At the HSE06 on r2SCAN geometries level, an In atom (neighbours O at 2.09, 2.11, 2.15, 2.17 and 2.23 Å; nearest metal Ga at 3.09 Å; 3.63 Å from the defect) at interstitial H (charge 0; as H on metal; nearest metals Zn at 1.7 Å, In at 2.4 Å, Zn at 3.0 Å, In at 3.2 Å and Zn at 3.2 Å) in amorphous multicomponent oxide with In, Ga and Zn cations in a mole ratio of 4:2:3 (remark: a learned potential made the glass; the structure isn't a minimum in HSE06; this form is never the stable one in HSE06) shows a net s spin on the atom (in its PAW sphere) of -0.001 electrons, a net p spin on the atom (in its PAW sphere) of -0.001 electrons and a net d spin on the atom (in its PAW sphere) of 0.001 electrons.

At the HSE06 on r2SCAN geometries level, an O atom (neighbours Zn at 1.90 Å (which has 4 O), Ga at 1.91 Å (4 O), Ga at 1.93 Å (4 O); 1.77 Å from the defect) at an O vacancy (charge +1; the missing O was bonded to 2 Ga and 1 Zn; nearest metals Ga at 1.7 Å, Ga at 1.7 Å, Zn at 2.6 Å, Ga at 3.3 Å and Zn at 3.5 Å) in amorphous multicomponent oxide with In, Ga and Zn cations in a mole ratio of 1:3:2 (remark: a learned potential made the glass; this form is never the stable one in HSE06) shows a net s spin on the atom (in its PAW sphere) of 0.010 electrons and a net p spin on the atom (in its PAW sphere) of 0.049 electrons.

At the LAK on r2SCAN geometries level, a Zn atom (neighbours O at 1.91, 2.01, 2.03 and 2.06 Å; nearest metal Zn at 2.74 Å; 5.19 Å from the defect) at an O vacancy (charge +1; the missing O was bonded to 4 Zn; nearest metals Zn at 1.6 Å, Zn at 2.1 Å, Zn at 2.7 Å, Zn at 2.7 Å and Ga at 3.2 Å) in gallium zinc oxide (amorphous, 1 Ga per 5 Zn) (remark: a learned potential made the glass; this form is never the stable one in HSE06) shows a net s spin on the atom (in its PAW sphere) of 0.002 electrons, a net p spin on the atom (in its PAW sphere) of 0.001 electrons and a net d spin on the atom (in its PAW sphere) of 0.002 electrons.

According to HSE06 on r2SCAN geometries, an O atom (neighbours Zn at 1.97 Å (which has 4 O), Zn at 2.04 Å (4 O), In at 2.11 Å (5 O), Zn at 2.18 Å (4 O); H at 2.18 Å; 2.18 Å from the defect) at interstitial H (charge 0; as H on metal; nearest metals Zn at 1.6 Å, Zn at 1.8 Å, In at 2.7 Å, Zn at 2.9 Å and Zn at 2.9 Å) in amorphous In-Zn oxide (In:Zn = 1:5) (remark: a learned potential made the glass; the structure isn't a minimum in HSE06; this form is never the stable one in HSE06) has a net s spin on the atom (in its PAW sphere) of 0.007 electrons and a net p spin on the atom (in its PAW sphere) of 0.133 electrons.